When a 4-atom Rh cluster on CH3-terminated Si(111), with one CH3 per top-layer Si atom (lowest-energy isomer identified, without surface reaction) is calculated with HSE06+D3(BJ)//r2SCAN+rVV10 (remark: the same calculation in r2SCAN+rVV10 missed its lab check; may include a change of the surface itself; an atom lies within the surface; the lowest form lies wholly beneath the top layer; a much lower form may have been missed; the flat form isn't level), the binding energy per atom relative to isolated adatoms (positive = bound) is 0.98 eV, the mean adsorption energy per atom relative to free atoms (positive = exothermic) is 5.22 eV and the dissociation energy into adsorbed 2-atom and 2-atom clusters is 2.02 eV.